crystal & symmetry & system & functional & result \\
\hline
Si2CN4 & Aea2 & substitutional Mn impurity at the Si site (Mn_Si) & r²SCAN & net atomic charge of Mn from Bader analysis, defect charge state +1 1.77 e; net atomic charge of Mn from Bader analysis, defect charge state 0 1.72 e; net atomic charge of Mn from Bader analysis, defect charge state -1 1.62 e; net atomic charge of Mn from Bader analysis, defect charge state -2 1.40 e \\
Al7BN8 & Cm & substitutional Mn impurity at the Al site (Mn_Al), atomically ordered alloy, substitution at the 4b Wyckoff site, 4 neighbouring N atoms, average site–N distance 1.90 Å & r²SCAN & net atomic charge of Mn from Bader analysis, defect charge state +3 1.70 e; net atomic charge of Mn from Bader analysis, defect charge state +2 1.67 e; net atomic charge of Mn from Bader analysis, defect charge state +1 1.61 e; net atomic charge of Mn from Bader analysis, defect charge state 0 1.48 e; net atomic charge of Mn from Bader analysis, defect charge state -1 1.26 e; net atomic charge of Mn from Bader analysis, defect charge state -2 0.83 e \\